DFT results

Al3AuZr3 (space group Cmcm, No. 63) by r²SCAN -> avg. Bader vol. (Zr) 17.4 Å³, avg. Bader vol. (Au) 30.1 Å³, avg. Bader vol. (Al) 17.5 Å³
SnCuLa2O6 (space group P2_1/m, No. 11) by r2SCAN+U -> avg. Bader vol. (La) 17.8 Å³, avg. Bader vol. (Cu) 9.0 Å³, avg. Bader vol. (Sn) 9.8 Å³, avg. Bader vol. (O) 12.7 Å³
antiperovskite AgFe3N by r²SCAN -> avg. Bader vol. (Fe) 10.7 Å³, avg. Bader vol. (Ag) 17.4 Å³, avg. Bader vol. (N) 8.9 Å³
LaBa2KF8 (space group I-4m2, No. 119) by r²SCAN -> avg. Bader vol. (K) 18.8 Å³, avg. Bader vol. (Ba) 24.1 Å³, avg. Bader vol. (La) 18.3 Å³, avg. Bader vol. (F) 16.2 Å³
Pd5BaP2 (space group Immm, No. 71) by r²SCAN -> avg. Bader vol. (Ba) 23.8 Å³, avg. Bader vol. (Pd) 17.9 Å³, avg. Bader vol. (P) 15.0 Å³
AlAgPdHf (space group F-43m, No. 216) by r²SCAN -> avg. Bader vol. (Hf) 13.6 Å³, avg. Bader vol. (Pd) 22.3 Å³, avg. Bader vol. (Ag) 20.2 Å³, avg. Bader vol. (Al) 11.4 Å³
PaCd3Na4O8 (space group R-3m, No. 166) by r²SCAN -> avg. Bader vol. (Na) 8.2 Å³, avg. Bader vol. (Cd) 14.3 Å³, avg. Bader vol. (Pa) 15.3 Å³, avg. Bader vol. (O) 15.2 Å³
Zn5Pd4Sc (space group P4/mmm, No. 123) by r²SCAN -> avg. Bader vol. (Sc) 12.2 Å³, avg. Bader vol. (Pd) 17.1 Å³, avg. Bader vol. (Zn) 13.4 Å³